* Cd2Hg2S3Se [Pm], -1.5% biaxial strain in the (010) plane: rSCAN calculated band gap 0.45 eV